Within LDA, Ag₄AuCoSn₆ (P-3m1) (in the CoAuCu₄Sn₆ lattice) is found to have a density of states within about 0.4 eV of the Fermi level of 0.404 states/eV per atom.

ordered MoPtSe₂.₅Te₁.₅ (P3m1) was studied in optB88-vdW (remark: doubtful: it includes the strain energy of another functional's geometry), where its formation energy equals -0.21 eV/atom.

Within rigid-ion Morse (force field), ordered Ba₀.₅Ca₀.₅TiO₃ (Pmm2) (remark: doubtful) is found to have a volume of 12.1 Å³/atom.

Within GFN1-xTB (tight binding), GeSi6C3 (R3m) (at 1.5 GPa) (remark: doubtful: the cell's symmetry or starting geometry may have kept it from a lower structure) is found to have a density of states within about 0.2 eV of the Fermi level of 0.353 states/eV per atom.

Within r²SCANh, Gd₃O₇Sb (Cmcm) is found to have a calculated band gap of 4.02 eV.

Within PBEsol+DMFT, ordered Hf₀.₅Ti₀.₅SeTe (P3m1) (at 1.5 GPa) is found to have a largest lasting moment of a d shell in the paramagnet of 0.069 μB, a largest instantaneous moment of a d shell of 1.503 μB and a mass enhancement of the quasiparticles of 1.112.

Within PBEsol, Ag₃NiPt₃Sn (Amm2) is found to have a volume of 15.6 Å³/atom.

Within PBEsol, Al₂GeRu₁₂ (I4/m) is found to have a formation energy of -0.03 eV/atom.

Within PET-MAD-S 1.6 (machine-learned potential), AlCHf₂ (P6₃/mmc) (in the Ta₂AlC lattice) is found to have a shear modulus (Hill average) of 134.5 GPa, a Young's modulus (Hill average) of 334.3 GPa, an elastic constant C11 of 411.0 GPa, an elastic constant C12 of 114.4 GPa, an elastic constant C13 of 146.4 GPa and an elastic constant C33 of 318.7 GPa.

Within CAM-B3LYP, Ag₂BaF₂PbTe₂ (P4mm) is found to have a calculated smallest direct gap of 4.247 eV.

Within MACE-MPA-0 (machine-learned potential), InPt₂U (I4/mmm) (+3% biaxial (001) strain at constant perpendicular cell length) is found to have an energy relative to the unstrained cell of 28.36 meV/atom and a mean in-plane stress, positive in tension of 6.979 GPa.

Within PBEsol, Bi₂SnZn (Pmmn) (uniaxial strain ∥ [001]: +2%) is found to have a calculated band gap of 0.00 eV.

Within LDA, TiSi2O6 (C2) (+1.8% shear strain between [001] and [010]) is found to have a calculated smallest direct gap of 4.301 eV.

RhTaW₂ (Fm-3m) was studied in PBEsol, where its volume equals 15.7 Å³/atom.

Within r2SCAN, In4AlN3As2 (Cm) (+1% uniaxial strain along [010]) is found to have a longest distance from Al to its first shell of neighbours of 2.050 Å and a mean transverse strain of -0.356 %.

Ni₂Se₃ (R-3) was studied in MACE-MPA-0 (machine-learned potential), where its formation energy equals -0.28 eV/atom.

ordered Ga₀.₂₅Al₀.₇₅Sb₀.₂₅P₀.₂₅As₀.₅ (Imm2) (Imm2-ordered, unlike-pair fraction 100%) was studied in DD-r²SCANH, where its calculated band gap equals 1.37 eV.

Within PET-MAD-S 1.6 (machine-learned potential), ordered ScTe₀.₇₅Se₀.₂₅ (Cmmm) is found to have a volume of 24.1 Å³/atom.

Within LDA, SbGaO2S (P4mm) is found to have a calculated smallest direct gap of 2.266 eV.

KS₆U₂ (Immm) was studied in HISS, where its largest spin moment on one atom equals 1.851 μB.

Cu₂Ga₄Pd₂Y₃ (Cm) (+4.5% (001) biaxial strain) was studied in MS0, where its density of states within about 0.4 eV of the Fermi level equals 0.552 states/eV per atom.

Al₃O₆Sc (R-3) was studied in PBEsol, where its calculated band gap equals 4.40 eV.

GeSc₄Se₃ (Fmmm) was studied in LDA, where its calculated band gap equals 0.00 eV.

Within r2SCAN, BiCsNa₂ (R-3m) is found to have a calculated band gap of 0.37 eV.

Within HSE06, AlBaCaO₆Ru (F-43m) (remark: not the ground state) is found to have a calculated band gap of 1.83 eV.

Within PBEsol, Fe₃GaMg₂ (R-3m) is found to have a calculated band gap of 0.00 eV.

AlBiHfPt₂Zr (I-4) (uniaxial strain ∥ [001]: -2%) was studied in HSE06, where its calculated smallest direct gap equals 1.116 eV.

Within PBEsol+D3(BJ), CGe₇ (P-43m) (+1.6% (111) biaxial strain) is found to have a density of states within about 0.2 eV of the Fermi level of 0.093 states/eV per atom.

Within PBEsol, Au₇CuPd (P-31m) is found to have a density of states within about 0.4 eV of the Fermi level of 0.352 states/eV per atom.

Within HSE06, Al₂AsGa₄Sb₅ (C2) (+0.5% (001) biaxial strain) is found to have a calculated smallest direct gap of 1.071 eV, a hole mass (harmonic mean over directions) of 0.138 m_e, an energy relative to the unstrained cell of 0.420 meV/atom and a mean in-plane stress, positive in tension of 0.553 GPa.

Within HSE06, Al₂O₆SrZr (R32) (in the BaAl₂ZrO₆ lattice) is found to have a mean distance to the nearest neighbour of 1.986 Å and a mean distance from the Sr site to its 12 nearest neighbours of 2.705 Å.

Mo₂NbS₃Se₃ (P3m1) (uniaxial strain ∥ [1-100]: +0.5%) was studied in r²SCAN+D3(BJ), where its mean transverse strain equals -0.119 %.